Compound; System; Method; Remark; Lowest-energy charge state [e]
interstitial La in amorphous HfSiO₄; Fermi level at mid-gap; HSE06 on r2SCAN geometries; "not checked against measurements; a learned potential made the glass"; 3